## B4O3N2 (Cmcm)
DFT (r2SCAN) results
ΔH_f: -1.98 eV atom⁻¹

## TiPd2 (Immm)
DFT (r2SCAN) results
ρ_calc: 9.51 g cm⁻³
energy relative to the most stable decomposition products: -11 meV/atom
cohesive energy: 4.94 eV atom⁻¹
electronic DOS g(E_F): 0.46 per eV per atom

## TlAgCd2S4 (Pmn21), neutral vacancy on the Ag sublattice, Ag-rich regime
r2SCAN+rVV10 results
defect formation enthalpy ΔH_f: 1.30 eV

## CdSiAs2 (Pna21)
DFT (r2SCAN) results
bulk modulus: 68 GPa